DFT results

[LDA] Pb2S3SeZn2 (P3m1, No. 156), on the lattice of Cd2Zn2S3Se: hole conductivity effective mass (directional harmonic mean) = 0.948 m₀
[PBEsol] sodium magnesium selenide (Na2MgSe2) (Ibam, No. 72), -1.2% uniaxial strain along [001] (remark: doubtful): hole conductivity effective mass (directional harmonic mean) = 1.088 m₀